Calculated properties

## Li5La2Ni2N4 (space group I4/mmm, No. 139), (001) surface plane
PET-MAD, on a structure that it relaxed and DFT didn't results
E_ads(O) (MLIP relaxation and energy): 0.75 eV